Calculated properties

Task: estimate the r²SCAN+rVV10 result for the reaction O-H* + HfCl4 → O-HfCl3* + HCl at a full inhibitor layer of butylphosphonic acid (bound by BuPO3H2 + OH* → PC4H10O3* + H2O; 0.7 per nm²) on amorphous SiO$_2$ with a methylated surface, used as a model of SiOCH, having 2.8 Si-CH$_3$ and 1.4 OH per square nanometer (1.45 nm² of surface per supercell) (remark: not checked against measurements; one patch of a glass that a learned potential made; the slab may have a lower form).
Answer: ΔE‡ relative to the separated reactants 0.22 eV, energy barrier with respect to the adsorbed state 1.87 eV, transition-state energy difference between the inhibited and uninhibited surfaces (inhibited − uninhibited, each at its best site) 0.50 eV, reaction energy with the products still adsorbed, referenced to the separated reactants -0.06 eV and reaction energy from the separated reactants to the separated products 0.31 eV